{"formula": "amorphous InZnO_x (In/Zn = 1/1)", "case": "O atom (of a hydroxyl; neighbours In at 2.07 Å (which has 5 O), In at 2.30 Å (6 O), In at 2.47 Å (6 O); H at 1.010 Å; 1.01 Å from the defect) at interstitial H (charge +1; as a hydroxyl; nearest metals In at 2.6 Å, Zn at 2.6 Å, In at 2.6 Å, In at 2.7 Å and In at 3.2 Å)", "xc": "r2SCAN with half a core hole", "remark": "such values missed their lab check; a learned potential made the glass", "ΔE_onset (O K-edge XAS, relative to the same atom without the defect) [eV]": 1.83, "E_centroid(with defect) − E_centroid(without defect) for the same atom's O K-edge absorption [eV]": 1.80}
{"formula": "InGaZnO4 quenched into the amorphous state at 3 K ps⁻¹", "case": "O atom (of a hydroxyl; neighbours Zn at 2.02 Å (which has 4 O), In at 2.15 Å (6 O), In at 2.46 Å (6 O); H at 0.969 Å; 0.97 Å from the defect) at interstitial H (charge +1; as a hydroxyl; nearest metals Zn at 2.4 Å, In at 2.6 Å, In at 2.7 Å, In at 2.8 Å and In at 2.8 Å)", "xc": "r2SCAN with a full core hole", "remark": "such values missed their lab check; a learned potential made the glass", "ΔE_onset (O K-edge XAS, relative to the same atom without the defect) [eV]": 1.94, "E_centroid(with defect) − E_centroid(without defect) for the same atom's O K-edge absorption [eV]": 1.19}
{"formula": "amorphous phase of In-Ga-Zn-O with 1:3:2 cation stoichiometry", "case": "O atom (of a hydroxyl; neighbours Ga at 1.87 Å (which has 4 O), In at 2.20 Å (5 O); H at 0.975 Å; 0.97 Å from the defect) at interstitial H (charge +1; as a hydroxyl; nearest metals Ga at 2.4 Å, In at 2.6 Å, Ga at 2.7 Å, Zn at 2.9 Å and Ga at 3.2 Å)", "xc": "r2SCAN with a full core hole", "remark": "such values missed their lab check; a learned potential made the glass", "ΔE_onset (O K-edge XAS, relative to the same atom without the defect) [eV]": 2.31, "E_centroid(with defect) − E_centroid(without defect) for the same atom's O K-edge absorption [eV]": 1.22}
{"formula": "amorphous InGaO_x (In/Ga = 2/1)", "case": "O atom (neighbours Ga at 1.86 Å (which has 3 O), In at 2.06 Å (5 O), In at 2.11 Å (5 O); 2.39 Å from the defect) at an O vacancy (charge 0; the missing O was bonded to 2 In and 1 Ga; nearest metals Ga at 1.6 Å, In at 1.9 Å, In at 2.6 Å, Ga at 3.1 Å and In at 3.6 Å)", "xc": "r2SCAN with half a core hole", "remark": "such values missed their lab check; a learned potential made the glass", "ΔE_onset (O K-edge XAS, relative to the same atom without the defect) [eV]": -0.48, "E_centroid(with defect) − E_centroid(without defect) for the same atom's O K-edge absorption [eV]": -0.30}